| Formula | Symmetry | System | Method | Remark | Surface formation energy [J/m^2] |
|---|---|---|---|---|---|
| Ca2Cu6P5 (107) surface | I4/mmm, #139 | - | r2SCAN meta-GGA | - | 0.6 |
| AsHfKO5 (201) surface | Pna2_1, #33 | - | r2SCAN meta-GGA | perhaps lowered by a distortion | 1.0 |
| AlBFe (170) surface | Cmcm, #63 | - | r2SCAN meta-GGA | - | 1.3 |
| perovskite GaO3Y (112) surface | Pnma, #62 | - | r2SCAN meta-GGA | - | 1.4 |
| ordered Mg0.5Zn0.5As2 (122) surface | P222_1, #17 | - | r2SCAN meta-GGA | may be polar | 0.6 |
| AsSSc (110) surface | P4/nmm, #129 | - | r2SCAN meta-GGA | - | 0.6 |
| Ge4WZr (10-10) surface | P6_422, #181 | - | r2SCAN meta-GGA | - | 1.3 |
| GdW3(N3)24 | P3 | (01-12) surface | r2SCAN+rVV10 | perhaps lowered by a distortion | 0.1 |
| Si2Ti (103) surface | I4/mmm, #139 | - | r2SCAN meta-GGA | - | 1.4 |
| BrSbSe (10-2) surface | P2_1/m, #11 | - | r2SCAN+D4 | - | 0.1 |
| Ti2Fe4AlSb | P4/mmm | (112) surface, no spin | r2SCAN meta-GGA | - | 2.6 |
| LaMg2Ni9 (10-11) surface | R-3m, #166 | - | r2SCAN meta-GGA | - | 1.8 |
| Cl2K2ORb2 (110) surface | I4/mmm, #139 | - | r2SCAN+rVV10 | - | 0.3 |
| Br2Zr (10-3) surface | P-1, #2 | - | r2SCAN+rVV10 | - | 0.2 |
| Al2CuN4P (213) surface | I-42m, #121 | - | r2SCAN meta-GGA | may be polar | 2.5 |
| Pb2PtSn3O12 | Cmmm | (021) surface | r2SCAN+rVV10 | - | 1.6 |
| CoMn3Si4 (10-11) surface | R3, #146 | - | r2SCAN meta-GGA | - | 1.8 |
| Y3W2SbO12 | Pc | (013) surface | r2SCAN meta-GGA | - | 0.8 |
| IrNb7O40ReTa7 (110) surface | Cm, #8 | - | r2SCAN meta-GGA | may be polar | 0.8 |
| Ru2Si2Th (110) surface | Fddd, #70 | - | r2SCAN meta-GGA | - | 1.7 |
| BCu2GaTe4 (102) surface | I-42m, #121 | - | r2SCAN+rVV10 | - | 0.5 |
| Al3O6Ru (12-32) surface | R-3c, #167 | - | r2SCAN meta-GGA | - | 2.1 |
| AgCu3O4 | P-6m2 | (21-30) surface | r2SCAN meta-GGA | may be polar | 0.9 |
| GaMn2Nb (100) surface | Fm-3m, #225 | - | r2SCAN meta-GGA | - | 1.1 |